First-principles data

formula & symmetry & case & theory & remark & smallest-magnitude principal value of the HFC tensor A(¹³⁹La) [MHz] & intermediate-magnitude principal value of the ¹³⁹La hyperfine tensor [MHz] & largest-magnitude principal value of the ¹³⁹La hyperfine tensor [MHz] \\
\hline
hexagonal La2O3 & P-3m1, No. 164 & Ti_La center, charge 0, spin 1/2, about Cs symmetry, nucleus: La with 7 O at 2.37 to 2.79 Å, 3.95 Å from the atom with the most spin, mean of 2 alike & DFT-HSE06 & hardly checked against measurements for such a metal; the isotropic part lacks core polarization & -2.17 & -2.65 & -2.98 \\